* SnMoO4 (I4_1md): r²SCAN calculated VBM–CBM gap 0.00 eV
* YZr4N6 (Cmcm): r²SCAN lowest optical phonon frequency at Γ 61 cm-1, maximum phonon frequency ω_max at the Gamma point (no NAC) 704 cm-1
* AgZn2GaSe4 (Cm): Boltzmann equation in r²SCAN+rVV10 relative coherence contribution to the lattice thermal conductivity at room temperature (BTE, r2SCAN) 9.00 %, lattice thermal conductivity anisotropy ratio κ_max/κ_min at room temperature (BTE, r2SCAN) 1.48, smallest principal value of the lattice thermal conductivity tensor at room temperature from the Boltzmann transport equation with r²SCAN 1.18 W/m-K, average phonon linewidth-to-frequency ratio at room temperature from the Boltzmann transport equation with r2SCAN 4.50 %, Tr(κ_L)/3 at room temperature from DFT (r2SCAN) and the Boltzmann transport equation 1.40 W/m-K, mean phonon thermal conductivity κ_ph at room temperature and 20 nm grain size calculated using r2SCAN with van der Waals corrections 0.910 W/m-K
* Hf3C2O (C2/m), wavelength: 633, thickness: 10: PBEsol, for the best-conducting or the mean polarisation (remark: above a zero of ε1 at 2.32 eV that is too damped to count) lowest plasmon excitation energy (polarization-averaged or polarized along the best-conducting direction) 19.29 eV
* Hf4ZrN6 (025) surface (Cmcm): r²SCAN surface energy 1.88 J/m^2
* NaAsTe2 (11-26) surface (R-3m): r²SCAN+rVV10 surface energy 0.36 J/m^2
* AuScO2 (R-3m): HSE total magnetic moment per atom 0.00 μB per atom
* Dy6MoO12 (R-3): HSE (remark: 4f levels left out) calculated smallest valence-to-conduction band separation at the same k-point 3.58 eV, calculated E_g (with SOC) 3.50 eV
* L21 YCu2In: r²SCAN, for the best-conducting or the mean polarisation (remark: above a zero of ε1 at 1.72 eV that is too damped to count) lowest plasmon excitation energy (polarization-averaged or polarized along the best-conducting direction) 13.14 eV
* LiPbP3O9 (P-1): r²SCANh calculated smallest valence-to-conduction band separation at the same k-point 6.26 eV, calculated E_g (with SOC) 5.53 eV, mass density 4.23 g/cm3, energy above the convex hull of competing phases 2 meV/atom
* Cd5SeS4 (I-4): HSE calculated smallest valence-to-conduction band separation at the same k-point 2.00 eV
* Mn2Fe21B6 (Fm-3m): r²SCAN (remark: the magnetic order is undecided) total magnetic moment per atom 1.45 μB per atom
* BeSe (P63/mmc): TASK calculated VBM–CBM gap 1.38 eV; vs experimental value: BeSe (F-43m): band gap = 4.2 eV
* Zr3MnOs2 (P4/mmm), gap: HSE06, wavelength: 193, period: 100, width: 30, height: 150: r²SCAN, with independent particles thin-film refractive index (n) at λ = 193 nm 1.55, extinction coefficient k of the film at 193 nm 2.77
* Sc7In3N2 (I4/mmm), temperature: 300: Boltzmann equation in the hybrid HSE06 (remark: without scattering by electrons; metallic, and in good metals electrons carry most of the heat; the lattice part leaves out scattering by electrons, so may be too high) Tr(κ_ph)/3 at room temperature at the HSE06 level 9.05 W/m-K, smallest eigenvalue of κ_lat (HSE06, phonon BTE, T = 300 K) 2.95 W/m-K, κ_L anisotropy (max/min) at room temperature from the HSE06 phonon BTE 4.10
* Ti6Ga2N (P-3m1): r²SCAN cell volume per atom 14.8 Å^3/atom